First-principles data

Rb2CaHf11N16 (P2/m, no. 10) by r²SCAN → density 9.52 g/cm³, energy above competing phases 96 meV/atom, cohesive energy 6.66 eV/atom
Rb2CdSiO4 (C222_1, no. 20) by r²SCAN → density 4.49 g/cm³, energy above competing phases 24 meV/atom, cohesive energy 4.50 eV/atom
Cs2AuRhCl6 (P-3m1, no. 164) by r²SCAN → density 4.35 g/cm³, energy above competing phases 111 meV/atom, cohesive energy 3.09 eV/atom
CsPd3Bi2 (I4mm, no. 107) by r2SCAN+rVV10 → density 9.14 g/cm³, energy above competing phases 93 meV/atom, cohesive energy 3.48 eV/atom, states at Fermi level 0.72 per eV per atom
neodymium dititanate pyrochlore by r²SCAN → density 5.99 g/cm³, energy above competing phases 45 meV/atom; vs experimental value: Nd2Ti2O7 (P21/m): density 5850 kg/m³
KBaCa2Sb2F (I4mm) by r²SCAN → density 4.00 g/cm³, energy above competing phases 7 meV/atom, cohesive energy 3.66 eV/atom
Sr2AsI (R-3m, no. 166) by r2SCAN+rVV10 → density 4.42 g/cm³, energy above competing phases -57 meV/atom, cohesive energy 3.81 eV/atom
Ga2SeS (R3m) by rev-vdW-DF2 → density 4.44 g/cm³, energy above competing phases 10 meV/atom
K3PtAs (Cmcm) by r2SCAN+rVV10 → density 4.03 g/cm³, energy above competing phases 138 meV/atom, cohesive energy 2.70 eV/atom, states at Fermi level 0.19 per eV per atom
Cs2Pd4In3 (P-3m1, no. 164) by LDA → density 6.82 g/cm³, states at Fermi level 0.49 per eV per atom
Li6(SO4)2S (C2, no. 5) by r²SCAN → density 2.08 g/cm³, energy above competing phases 47 meV/atom, cohesive energy 4.32 eV/atom
B11 TiCu by PBE → density 6.41 g/cm³, energy above competing phases -11 meV/atom, cohesive energy 4.55 eV/atom, states at Fermi level 0.63 per eV per atom; vs experimental value: TiCu (amorphous): density 6.25 g/cm³
lutetium oxide fluoride (LuOF) (P4/nmm, no. 129) by r2SCAN+D4 → density 9.26 g/cm³
Li2BaI4 (I422, no. 97) by r2SCAN+rVV10 → density 4.30 g/cm³, energy above competing phases 39 meV/atom, cohesive energy 3.25 eV/atom
ilmenite-type magnesium metastannate (R-3, no. 148) by r2SCAN+rVV10 → density 5.67 g/cm³, energy above competing phases 5 meV/atom, cohesive energy 5.14 eV/atom
CaScSi (Pnma, no. 62) by r²SCAN → density 2.61 g/cm³, energy above competing phases 88 meV/atom, cohesive energy 4.16 eV/atom, states at Fermi level 0.60 per eV per atom
LaY2Ni9 (R-3m, no. 166) by r²SCAN → density 8.09 g/cm³, energy above competing phases 5 meV/atom, cohesive energy 4.82 eV/atom, states at Fermi level 0.81 per eV per atom
KY2CuTe4 (R3m, no. 160) by r2SCAN+rVV10 → density 5.18 g/cm³, energy above competing phases 35 meV/atom, cohesive energy 4.31 eV/atom
ZrTiN2Br2 (P2/c, no. 13) by r2SCAN+rVV10 → density 4.55 g/cm³, energy above competing phases 38 meV/atom, cohesive energy 5.66 eV/atom
CaCr4Al8 (I4/mmm, no. 139) by r²SCAN → density 3.58 g/cm³, energy above competing phases 6 meV/atom, cohesive energy 3.69 eV/atom, states at Fermi level 0.23 per eV per atom
LaPtSi3 (I4mm, no. 107) by r²SCAN → density 7.56 g/cm³, energy above competing phases -2 meV/atom, cohesive energy 5.60 eV/atom, states at Fermi level 0.25 per eV per atom
PbSnF8 (Cmmm, no. 65) by r2SCAN+rVV10 → density 5.93 g/cm³, cohesive energy 3.74 eV/atom
Ag2ICl (R-3m, no. 166) by r2SCAN+rVV10 → density 6.47 g/cm³, energy above competing phases 24 meV/atom, cohesive energy 2.72 eV/atom
MgH2F4 (Fdd2, no. 43) by r²SCAN → density 2.49 g/cm³, energy above competing phases 18 meV/atom, cohesive energy 3.98 eV/atom
Cu2AlRhO4 (R-3m, no. 166) by r²SCAN → density 6.18 g/cm³, energy above competing phases 31 meV/atom, cohesive energy 5.04 eV/atom
YCuPb (P63mc) by r²SCAN → density 8.89 g/cm³, energy above competing phases 20 meV/atom, cohesive energy 4.12 eV/atom, states at Fermi level 0.12 per eV per atom
Li5AlSe4 (P2_1/m, no. 11) by r²SCAN → density 3.23 g/cm³, energy above competing phases 8 meV/atom, cohesive energy 3.51 eV/atom
BeGa2I4 (P2_1, no. 4) by r²SCAN → density 4.34 g/cm³, energy above competing phases 68 meV/atom, cohesive energy 2.52 eV/atom
U2NiC2 (I4/mmm, no. 139) by r²SCAN → density 12.73 g/cm³, energy above competing phases -11 meV/atom, cohesive energy 6.45 eV/atom, states at Fermi level 0.48 per eV per atom
NiHg (Pm-3m, no. 221) by PBE → density 13.79 g/cm³, energy above competing phases 203 meV/atom, cohesive energy 2.26 eV/atom, states at Fermi level 0.65 per eV per atom; vs experimental value: NiHg (AuCu (L1_0) type, P4/mmm): density 15.4 g/cm³ (X-ray density, X-ray diffraction)
LaNiGa2 (Cmmm, no. 65) by PBEsol → density 7.29 g/cm³, states at Fermi level 0.74 per eV per atom
LuPd3 (Pm-3m) by r²SCAN → density 12.36 g/cm³, energy above competing phases -156 meV/atom, cohesive energy 5.08 eV/atom, states at Fermi level 0.50 per eV per atom